Calculated properties

tetragonal Pt6ThCe (#123); r2SCAN; formation energy -1.08 eV/atom
tetragonal BiSrSb2 (#123); r²SCAN+rVV10; formation energy -0.48 eV/atom